DFT results

| formula | case | method | remark | electronic adsorption energy ΔE_ads, exothermic negative [eV] |
|---|---|---|---|---|
| imidazole adsorbed on amorphous SiO2 with 4.1 F per nm² | coverage 0.69 per nm², intact | HSE06-D3//r²SCAN+rVV10 | not checked against measurements; distant slab atoms move, so it may depend on the cell's size; one small patch, and a learned potential made the glass; the surface is metastable, as it has a lower form | -1.19 |